crystal, symmetry, system, experimental value, method, calculated E_gap [eV]
LaScAl2O6, P-3m1, +1% uniaxial strain along [11-20], -, PBEsol, 3.52
SrMgSn2Se4, Imma, Imma order with 62% unlike pairs, -, HSE06, 0.17
chalcopyrite CdSnP2, I-42d, +2% biaxial strain in the (100) plane, unstrained CdSnP2 (I-42d): band gap = 1.14 eV, HSE06, 1.07
LiRhSe2, P-3m1, at 4 GPa, -, r2SCANh, 1.10